[r2SCAN] (0001) 1T-Li₂MnO₂ surface (remark: on (0001), C next to Li, H to O): adsorption energy ΔE_ads of CH₄ dissociated into neighboring fragments, calculated with r2SCAN = 1.52 eV
[r2SCAN] NbPtSi in Pnma, (210) surface (remark: on (210), C next to Nb, H to Nb and Si): adsorption energy ΔE_ads of CH₄ dissociated into neighboring fragments, calculated with r2SCAN = 0.33 eV
[r2SCAN] (110) AgZn₂InPo₄ surface in I-42m (remark: on the ZnPo side of (110), C next to Zn, H to Po): adsorption energy ΔE_ads of CH₄ dissociated into neighboring fragments, calculated with r2SCAN = 1.56 eV
[r2SCAN] (010) Cu₂CdGeTe₄ surface in Pmn2₁ (remark: on (010), C next to Cu, H to Cu and Te): adsorption energy ΔE_ads of CH₄ dissociated into neighboring fragments, calculated with r2SCAN = 2.26 eV
[r2SCAN] (101) ScRhGe surface in Pnma (remark: on (101), next to Rh and Sc): adsorption energy ΔE_ads of CH₄ dissociated into neighboring fragments, calculated with r2SCAN = -0.25 eV
[r2SCAN] (110) chalcopyrite LiInSe₂ surface in I-42d (remark: on (110), nearest to In and Se): adsorption energy ΔE_ads of CH₄ dissociated into neighboring fragments, calculated with r2SCAN = 0.48 eV
[r2SCAN] (101) marcasite-type CuSe₂ surface (remark: on (101), C next to Cu, H to Se): adsorption energy ΔE_ads of CH₄ dissociated into neighboring fragments, calculated with r2SCAN = 1.95 eV
[r2SCAN] Ga2Te3 in Cc, (010) surface (remark: on (010), C next to Ga, H to Te): adsorption energy ΔE_ads of CH₄ dissociated into neighboring fragments, calculated with r2SCAN = 0.95 eV
[r2SCAN] (011) BaIr₂Si₂ surface in P2₁/c (remark: on (011), C next to Ba and Ir, H to Ir): adsorption energy ΔE_ads of CH₄ dissociated into neighboring fragments, calculated with r2SCAN = -0.22 eV
[r2SCAN] (102) chalcopyrite-ordered GaSb₀.₅As₀.₅ surface (remark: on (102), C next to Ga, H to As): adsorption energy ΔE_ads of CH₄ dissociated into neighboring fragments, calculated with r2SCAN = 0.79 eV
[r2SCAN] Mg9Ge5 in P63/m, (11-23) surface (remark: on (11−23), C next to Mg, H to Ge): adsorption energy ΔE_ads of CH₄ dissociated into neighboring fragments, calculated with r2SCAN = -0.22 eV
[r2SCAN] CaTi3N4 in I4/mmm, (100) surface (remark: on (100), C next to Ti, H to N): adsorption energy ΔE_ads of CH₄ dissociated into neighboring fragments, calculated with r2SCAN = 0.68 eV
[r2SCAN] (010) Cu₂HgGeSe₃S surface in Cm (remark: on the CuSe side of (010), C next to Cu, H to Se): adsorption energy ΔE_ads of CH₄ dissociated into neighboring fragments, calculated with r2SCAN = 1.24 eV
[r2SCAN] (110) Sc₁₂Ni₅Al surface in Immm (remark: on (110), C next to Sc, H to Al and Sc): adsorption energy ΔE_ads of CH₄ dissociated into neighboring fragments, calculated with r2SCAN = -0.99 eV
[r2SCAN] (01-15) TcCo₂Ga₄ surface in R-3m (remark: on (01−15), C next to Co and Tc, H to Co): adsorption energy ΔE_ads of CH₄ dissociated into neighboring fragments, calculated with r2SCAN = 0.62 eV
[r2SCAN] (10-12) LaScCu₄ surface in P6/mmm (remark: on (10−12), next to Cu and Sc): adsorption energy ΔE_ads of CH₄ dissociated into neighboring fragments, calculated with r2SCAN = -0.29 eV